## Bi<sub>2</sub>CdO<sub>2</sub>Se<sub>2</sub> (P-4m2, No. 115)
HSE results
calculated direct band gap: 2.16 eV

## Sc<sub>2</sub>GaGe (Amm2, No. 38)
r²SCAN results
compression modulus: 92 GPa

## NaInSe<sub>2</sub> (R-3m, No. 166)
r²SCAN results
net magnetization: 0.00 μB/atom

## Ba<sub>2</sub>InO<sub>3</sub>F (P4/nmm, No. 129)
strained cells' stresses (r2SCAN) results
longitudinal elastic constant supplied to AMSET: 141 GPa